When Y2IrCuC (P4/mmm) is calculated with DFT (r2SCAN), the imaginary part of the interband dielectric function at 0.5 eV is 26, the imaginary part of the interband dielectric function at 0.75 eV is 37, the imaginary part of the interband dielectric function at 1 eV is 24, the imaginary part of the interband dielectric function at 1.25 eV is 14, the imaginary part of the interband dielectric function at 1.5 eV is 14 and the imaginary part of the interband dielectric function at 2 eV is 12.